Calculated properties

We ran MACE-MPA-0 (machine-learned potential) on TiNb2AlC3 (R3m) (remark: doubtful: the cell is unstable against strain in DFT) and found that its VRH shear modulus G is 51.35 GPa, its polycrystalline Young's modulus (Hill) is 141.0 GPa, its single-crystal elastic constant C11 is 375.8 GPa, its single-crystal elastic constant C12 is 157.9 GPa, its single-crystal elastic constant C13 is 128.9 GPa and its single-crystal elastic constant C33 is 191.6 GPa.
When Na2Ga2Se3Te (C2, monoclinic) is calculated with PET-OMat-S (machine-learned potential), the VRH shear modulus G is 9.14 GPa, the polycrystalline Young's modulus (Hill) is 24.49 GPa, the Poisson's ratio (Voigt–Reuss–Hill average) is 0.340, the longitudinal sound velocity vl (polycrystalline) is 3.114 km/s, the aggregate shear-wave velocity VS is 1.532 km/s and the elastic-constant Debye temperature TD is 166.1 K.
When CdHg2ZnS4 (P3m1) is calculated with PET-OMAD-S (machine-learned potential), the VRH shear modulus G is 17.84 GPa, the polycrystalline Young's modulus (Hill) is 48.78 GPa, the single-crystal elastic constant C11 is 82.34 GPa, the single-crystal elastic constant C12 is 51.02 GPa, the single-crystal elastic constant C13 is 44.29 GPa and the single-crystal elastic constant C33 is 110.4 GPa.
We ran GFN1-xTB (tight binding) on Al5NP3As (Imm2) and found that its VRH shear modulus G is 33.52 GPa, its polycrystalline Young's modulus (Hill) is 87.00 GPa, its Poisson's ratio (Voigt–Reuss–Hill average) is 0.298, its empirically estimated Vickers hardness is 5.061 GPa, its longitudinal sound velocity vl (polycrystalline) is 6.565 km/s and its aggregate shear-wave velocity VS is 3.522 km/s.
We ran EAM (force field) on Ti2PtAgAl2 (P-6m2, hexagonal) and found that its VRH shear modulus G is 25.24 GPa, its polycrystalline Young's modulus (Hill) is 69.71 GPa, its single-crystal elastic constant C11 is 151.4 GPa, its single-crystal elastic constant C12 is 90.72 GPa, its single-crystal elastic constant C13 is 55.22 GPa and its single-crystal elastic constant C33 is 172.1 GPa.
We ran MACE-MPA-0 (machine-learned potential) on Cd4SnGeO8 (C2/m, monoclinic) and found that its VRH shear modulus G is 41.01 GPa, its polycrystalline Young's modulus (Hill) is 110.5 GPa, its Poisson's ratio (Voigt–Reuss–Hill average) is 0.348, its longitudinal sound velocity vl (polycrystalline) is 5.173 km/s, its aggregate shear-wave velocity VS is 2.500 km/s and its elastic-constant Debye temperature TD is 347.9 K.
We ran PET-OMat-S+D3(BJ) (machine-learned potential) on Mg2CaI6 (C2/m, monoclinic) and found that its VRH shear modulus G is 6.29 GPa, its polycrystalline Young's modulus (Hill) is 16.50 GPa and its Poisson's ratio (Voigt–Reuss–Hill average) is 0.312.
We ran PBEsol on Mg3AlGaSe6 (R3m) and found that its VRH shear modulus G is 14.28 GPa, its polycrystalline Young's modulus (Hill) is 39.24 GPa, its single-crystal elastic constant C11 is 71.69 GPa, its single-crystal elastic constant C12 is 40.29 GPa and its single-crystal elastic constant C13 is 38.39 GPa.
When ordered Mg0.2Hg0.8S (I-4m2, tetragonal) is calculated with PBEsol, the VRH shear modulus G is 16.01 GPa, the polycrystalline Young's modulus (Hill) is 44.07 GPa, the single-crystal elastic constant C11 is 88.11 GPa, the single-crystal elastic constant C12 is 38.95 GPa, the single-crystal elastic constant C13 is 53.41 GPa and the single-crystal elastic constant C33 is 67.96 GPa.
When HfSnSe (P4/nmm, tetragonal) is calculated with PET-OMAD-S (machine-learned potential), the VRH shear modulus G is 50.70 GPa, the polycrystalline Young's modulus (Hill) is 131.0 GPa, the single-crystal elastic constant C11 is 162.7 GPa, the single-crystal elastic constant C12 is 95.26 GPa, the single-crystal elastic constant C13 is 54.25 GPa and the single-crystal elastic constant C33 is 209.3 GPa.
When Au2TiF6 (P-31m) is calculated with PET-MAD-S 1.6+D3(BJ) (machine-learned potential) (remark: doubtful: the cell is unstable against strain in DFT), the VRH shear modulus G is 10.69 GPa, the polycrystalline Young's modulus (Hill) is 30.76 GPa, the single-crystal elastic constant C11 is 89.22 GPa, the single-crystal elastic constant C12 is 60.17 GPa, the single-crystal elastic constant C13 is 82.96 GPa and the single-crystal elastic constant C33 is 226.6 GPa.
When Al3GaP2Bi2 (C2, monoclinic) is calculated with PET-MAD-S 1.6 (machine-learned potential), the VRH shear modulus G is 33.76 GPa, the polycrystalline Young's modulus (Hill) is 85.08 GPa, the Γ-point frequency of the computational cell's topmost phonon branch is 406.1 cm-1, the energy of mixing ΔE_mix (reference states: Al2PBi and Ga2PBi, both in space group I-42d) is 1.005 meV atom⁻¹, the Poisson's ratio (Voigt–Reuss–Hill average) is 0.260 and the longitudinal sound velocity vl (polycrystalline) is 4.513 km/s.
We ran PET-OMat-S (machine-learned potential) on Al4AsSb3 (I-42m) and found that its VRH shear modulus G is 30.58 GPa, its polycrystalline Young's modulus (Hill) is 76.74 GPa, its single-crystal elastic constant C11 is 80.08 GPa, its single-crystal elastic constant C12 is 38.03 GPa, its single-crystal elastic constant C13 is 38.20 GPa and its single-crystal elastic constant C33 is 79.95 GPa.
When CdHgSeTe (R3m, rhombohedral) is calculated with PBEsol, the VRH shear modulus G is 14.18 GPa, the polycrystalline Young's modulus (Hill) is 38.58 GPa, the single-crystal elastic constant C11 is 70.30 GPa, the single-crystal elastic constant C12 is 36.81 GPa, the single-crystal elastic constant C13 is 31.83 GPa and the single-crystal elastic constant C33 is 72.52 GPa.
We ran PET-OMat-S (machine-learned potential) on Sr2Ir3Rh (R-3m, rhombohedral) and found that its VRH shear modulus G is 43.17 GPa, its polycrystalline Young's modulus (Hill) is 116.9 GPa, its single-crystal elastic constant C11 is 189.8 GPa, its single-crystal elastic constant C12 is 120.0 GPa, its single-crystal elastic constant C13 is 96.74 GPa and its single-crystal elastic constant C33 is 194.6 GPa.
We ran Stillinger-Weber (force field) on CdHgZn4Te6 (P3m1) and found that its VRH shear modulus G is 19.39 GPa, its polycrystalline Young's modulus (Hill) is 51.45 GPa, its single-crystal elastic constant C11 is 81.65 GPa, its single-crystal elastic constant C12 is 38.42 GPa, its single-crystal elastic constant C13 is 32.90 GPa and its single-crystal elastic constant C33 is 74.76 GPa.
When Ta3MoW4 (P4/mmm) is calculated with PET-OMAD-S (machine-learned potential), the VRH shear modulus G is 78.07 GPa, the polycrystalline Young's modulus (Hill) is 211.6 GPa, the single-crystal elastic constant C11 is 356.2 GPa, the single-crystal elastic constant C12 is 191.0 GPa, the single-crystal elastic constant C13 is 188.0 GPa and the single-crystal elastic constant C33 is 349.6 GPa.
We ran PET-MAD-S 1.6 (machine-learned potential) on Ag2Zn2AlGaSe6 (P1, triclinic) and found that its VRH shear modulus G is 20.68 GPa, its polycrystalline Young's modulus (Hill) is 55.18 GPa, its Poisson's ratio (Voigt–Reuss–Hill average) is 0.334, its longitudinal sound velocity vl (polycrystalline) is 3.967 km/s, its aggregate shear-wave velocity VS is 1.981 km/s and its elastic-constant Debye temperature TD is 229.2 K.
We ran PET-OMat-S (machine-learned potential) on Cs2SrMnBr6 (P-3m1, trigonal) and found that its VRH shear modulus G is 3.48 GPa, its polycrystalline Young's modulus (Hill) is 9.07 GPa, its single-crystal elastic constant C11 is 12.58 GPa, its single-crystal elastic constant C12 is 4.55 GPa, its single-crystal elastic constant C13 is 2.92 GPa and its single-crystal elastic constant C33 is 24.40 GPa.
We ran PBEsol on Cu2TiTe3 (Imm2, orthorhombic) and found that its VRH shear modulus G is 7.97 GPa, its polycrystalline Young's modulus (Hill) is 22.90 GPa, its Poisson's ratio (Voigt–Reuss–Hill average) is 0.437, its longitudinal sound velocity vl (polycrystalline) is 3.478 km/s, its aggregate shear-wave velocity VS is 1.166 km/s and its elastic-constant Debye temperature TD is 132.7 K.
We ran PET-OMAD-S (machine-learned potential) on Ta2Hf3VC3 (P3m1, trigonal) and found that its VRH shear modulus G is 92.37 GPa, its polycrystalline Young's modulus (Hill) is 235.0 GPa, its single-crystal elastic constant C11 is 335.5 GPa, its single-crystal elastic constant C12 is 84.98 GPa, its single-crystal elastic constant C13 is 92.01 GPa and its single-crystal elastic constant C33 is 336.7 GPa.
We ran PET-OMAD-S (machine-learned potential) on MgYPdCu (F-43m, cubic) and found that its VRH shear modulus G is 23.33 GPa, its polycrystalline Young's modulus (Hill) is 64.01 GPa, its single-crystal elastic constant C11 is 114.0 GPa, its single-crystal elastic constant C12 is 68.04 GPa, its single-crystal elastic constant C44 is 23.58 GPa and its Poisson's ratio (Voigt–Reuss–Hill average) is 0.372.
We ran SevenNet-l3i5+D3(BJ) (machine-learned potential) on ordered In0.5Ga0.5S (R3m, rhombohedral) and found that its VRH shear modulus G is 12.68 GPa, its polycrystalline Young's modulus (Hill) is 33.78 GPa, its single-crystal elastic constant C11 is 79.30 GPa, its single-crystal elastic constant C12 is 37.32 GPa, its single-crystal elastic constant C13 is 13.07 GPa and its single-crystal elastic constant C33 is 42.25 GPa.
When Te2As2S (R-3m, rhombohedral) is calculated with rev-vdW-DF2, the VRH shear modulus G is 24.46 GPa, the polycrystalline Young's modulus (Hill) is 60.34 GPa, the single-crystal elastic constant C11 is 103.9 GPa, the single-crystal elastic constant C12 is 23.14 GPa and the single-crystal elastic constant C13 is 20.43 GPa.